Calculated properties

* NaAgP4Bi2Se12 in P1: optB88-vdW (remark: doubtful: it includes the strain energy of another functional's geometry) energy of mixing from NaP2BiSe6 and AgP2BiSe6 in the P21 structure 1.103 meV/atom